Relaxed structures from a DFT study of the etch step *Zn + *OH + HF(g) → *Zn-F + H2O(g) (HF turning OH into H2O, with its F going to Zn; once the site has reacted with 1 HF) on bare amorphous InGaZnO4

They can include metastable forms and reference structures, such as a clean host or a free molecule. Learned potentials proposed many of the starting structures, and made any amorphous part.

A slab (F2Ga12H6In12O50Zn12), relaxed in r2SCAN+rVV10 with the first 49 atoms held:
94
Lattice="10.829 0 0 0.3179 10.7511 0 0 0 25" pbc="T T F"
H 6.159 1.301 6.038
H 9.985 6.903 6
O 6.706 1.677 6.732
H 1.831 8.44 6.737
O 10.09 6.826 6.95
O 8.868 9.608 7.05
H 6.772 5.285 7.134
O 2.513 8.651 7.381
H 3.297 10.146 7.561
Zn 3.717 7.121 7.902
Zn 6.086 3.032 8.03
O 6.423 4.947 7.963
O 2.601 5.678 8.016
In 7.698 0.346 8.124
Zn 0.766 6.134 8.088
Ga 9.493 8.29 8.071
O 3.888 10.652 8.162
O 5.386 7.717 8.442
O 4.489 2.702 9.114
O 0.259 7.92 9.051
O 1.716 3.176 9.243
Zn 1.709 9.127 9.236
Ga 4.83 9.322 9.173
O 7.258 2.042 9.269
In 2.622 1.39 9.402
H 9.552 5.044 9.396
O 10.501 5.272 9.447
O 6.345 10.305 9.376
O 8.415 7.617 9.45
In 3.377 4.463 9.578
In 6.727 6.307 9.645
O 9.246 10.389 9.787
O 0.994 0.127 9.881
O 3.435 8.629 10.243
In 5.629 1.426 10.6
O 8.09 4.944 10.619
O 4.987 5.459 10.582
Ga 10.218 0.599 10.681
O 9.913 2.411 10.734
Zn 8.079 2.971 10.749
In 10.23 7.105 10.838
In 7.68 9.351 10.783
In 0.573 3.853 10.89
O 3.678 0.929 11.12
O 2.184 5.177 11.183
Zn 4.381 7.154 11.381
O 6.287 7.765 11.385
O 6.467 2.804 11.964
Zn 2.419 8.977 11.968
O 0.595 8.466 11.904
O 6.555 0.069 12.01
O 10.42 5.498 12.188
O 8.823 8.264 12.173
Zn 5.663 4.542 12.293
O 1.503 2.47 12.426
Ga 8.688 4.989 12.424
O 9.899 0.317 12.496
Ga 2.922 1.263 12.768
O 3.23 7.338 12.927
Ga 10.19 9.254 13.034
Ga 7.069 7.51 13.143
In 2.339 5.435 13.235
O 7.142 5.635 13.177
O 2.766 10.31 13.277
O 9.013 3.404 13.404
In 10.61 2.016 13.549
O 4.222 4.561 13.592
In 6.407 1.159 13.7
O 4.341 1.66 13.885
O 5.699 8.419 14.242
Zn 3.787 8.462 14.47
O 8.266 7.852 14.567
O 10.657 9.637 14.737
Ga 4.613 3.267 14.839
O 1.176 4.761 14.802
O 6.474 2.917 14.938
Ga 8.13 3.579 15.042
Zn 1.771 10.439 14.971
O 1.044 1.521 15.108
O 7.518 10.658 15.248
F 9.103 1.97 15.518
Ga 6.95 8.926 15.521
O 8.805 5.047 15.844
O 2.437 8.831 15.753
Zn 9.351 10.64 15.844
Ga 10.736 5.184 16.149
In 1.824 3.101 16.225
Ga 8.551 6.916 16.166
Zn 0.633 8.457 16.25
O 3.784 3.252 16.402
O 10.383 6.941 16.525
O 7.316 7.939 17.006
F 10.407 9.907 17.25
O 0.353 3.907 17.303
